Relaxed structures from a DFT study of Be on B's site next to a vacancy of B in BN (P63/mmc); at the measured lattice

They can include metastable forms, forms that only their symmetry keeps from distorting, and reference structures, such as a clean host or a free molecule. Many lattices were held, and may come from another functional. Learned potentials proposed many of the starting structures, and made any amorphous part.

A supercell with the defect (82 B, 1 Be and 84 N atoms, charge -1, net moment 1 μB), relaxed in HSE06:
167
Lattice="-8.764 6.5056 -6.661 -8.764 6.5056 6.661 8.764 6.5056 -6.661" pbc="T T T"
N -1.528 13.57 -11.675
N 0.227 11.395 -11.265
B -6.269 9.397 -8.335
B -3.765 9.398 -8.349
B -1.262 9.398 -8.329
B 1.239 9.398 -8.306
B 3.744 9.397 -8.315
N -5.019 10.12 -8.337
N -2.514 10.121 -8.338
N -0.01 10.118 -8.295
N 2.493 10.12 -8.305
B -5.017 11.566 -8.337
B -2.512 11.567 -8.337
B -0.011 11.565 -8.318
N -6.271 12.288 -8.328
N -3.767 12.288 -8.328
N -1.261 12.288 -8.308
B -6.271 13.734 -8.322
B -3.766 13.733 -8.33
B -1.262 13.73 -8.326
N -5.019 14.457 -8.322
N -2.515 14.456 -8.326
B -5.019 15.902 -8.321
N -6.27 16.626 -8.313
N -6.208 5.012 -4.97
N -3.733 5.044 -5.004
N -1.235 5.076 -4.998
N 1.278 5.111 -4.995
N 3.823 5.158 -5.003
N 6.483 5.665 -5.023
B -4.988 5.755 -4.997
B -2.493 5.783 -5
B 0.015 5.813 -4.994
B 2.544 5.845 -4.995
B 5.074 5.977 -5.004
N -7.589 7.155 -5.007
N -5.041 7.2 -5.005
N -2.523 7.229 -4.997
N -0.023 7.26 -4.99
N 2.459 7.296 -4.989
N 4.89 7.388 -4.99
B -8.932 7.751 -5.009
B -6.325 7.894 -5.017
B -3.788 7.932 -5.002
B -1.277 7.966 -4.992
B 1.216 8.002 -4.987
B 6.152 8.014 -5
B 3.668 8.066 -4.987
N -8.863 9.27 -5.012
N -6.31 9.337 -5.019
N -3.784 9.375 -5.002
N -1.275 9.412 -4.989
N 1.222 9.452 -4.984
N 3.701 9.5 -4.986
B -7.588 10.019 -5.013
B -10.055 10.108 -5.007
B -5.047 10.072 -5.009
B -2.53 10.114 -4.996
B -0.027 10.156 -4.986
B 2.463 10.207 -4.985
N -7.541 11.483 -5.007
N -5.021 11.515 -5.006
N -10.03 11.56 -5.008
N -2.513 11.559 -4.995
N -0.01 11.602 -4.985
B -6.278 12.215 -5.007
B -8.768 12.255 -5.005
B -3.767 12.259 -5.001
B -1.262 12.303 -4.992
N -8.735 13.692 -4.997
N -6.235 13.662 -5.003
N -3.741 13.704 -5.001
N -1.243 13.749 -4.994
B -7.474 14.39 -4.985
B -4.991 14.409 -5
B -9.972 14.478 -5.009
B -2.494 14.451 -4.998
N -9.902 15.887 -4.987
N -4.961 15.858 -4.997
B -6.202 16.574 -4.965
B -7.47 5.729 -4.893
N -7.415 15.822 -4.944
B -8.674 16.522 -4.87
B -2.515 2.89 -1.661
B -0.01 2.891 -1.664
N -3.767 3.614 -1.658
N -1.263 3.614 -1.665
N 1.241 3.614 -1.669
B -3.767 5.06 -1.653
B -1.263 5.06 -1.66
B 1.242 5.06 -1.667
N -2.514 5.783 -1.658
N -0.011 5.783 -1.663
B -0.011 7.229 -1.652
N -8.774 7.95 -1.66
N -6.27 7.951 -1.653
N -3.766 7.952 -1.651
N 1.241 7.952 -1.653
B -11.278 9.395 -1.669
B -8.774 9.395 -1.667
B -6.269 9.397 -1.657
N -12.531 10.119 -1.665
N -10.027 10.119 -1.668
N -7.522 10.119 -1.666
N -5.018 10.12 -1.659
B -15.035 11.566 -1.654
B -12.53 11.565 -1.668
B -10.027 11.565 -1.67
B -7.522 11.565 -1.664
B -5.017 11.566 -1.657
N -13.782 12.288 -1.664
N -11.278 12.288 -1.67
N -8.775 12.287 -1.665
N -6.271 12.288 -1.663
N -3.767 12.289 -1.663
N -1.261 12.289 -1.664
B -13.781 13.735 -1.672
B -11.278 13.735 -1.676
B -8.776 13.734 -1.662
B -6.272 13.734 -1.658
B -3.767 13.733 -1.659
B -1.263 13.732 -1.656
N -15.034 14.457 -1.668
N -12.53 14.457 -1.675
N -10.027 14.456 -1.663
N -7.523 14.456 -1.652
N -5.019 14.457 -1.66
N -2.515 14.457 -1.664
B -6.271 5.061 -1.64
N -7.521 5.784 -1.63
N -5.018 5.783 -1.648
B -7.522 7.227 -1.648
B -5.017 7.23 -1.647
B -2.514 7.23 -1.647
N -1.262 7.952 -1.65
B -3.765 9.398 -1.638
B -1.263 9.398 -1.633
B 1.24 9.398 -1.646
N -2.514 10.121 -1.639
N -0.01 10.121 -1.644
B -2.513 11.567 -1.643
B -0.012 11.566 -1.649
N -2.485 7.276 1.643
B -3.718 8.075 1.649
N -3.724 9.514 1.645
N -2.557 2.944 1.662
B -3.795 3.688 1.668
N -6.275 5.141 1.674
N -3.77 5.128 1.663
B -7.524 5.844 1.672
B -2.504 5.833 1.653
B -5.01 5.87 1.666
N -7.503 7.286 1.669
N -4.988 7.313 1.661
B -8.755 7.988 1.667
B -6.24 8.025 1.664
N -11.243 9.393 1.661
N -8.746 9.432 1.665
N -6.239 9.47 1.661
B -12.492 10.101 1.659
B -9.998 10.136 1.663
B -7.489 10.169 1.664
B -4.957 10.199 1.654
Be -2.331 10.417 1.651
N -7.522 5.783 5.009
B -7.522 7.228 5.002
N -8.774 7.951 4.999
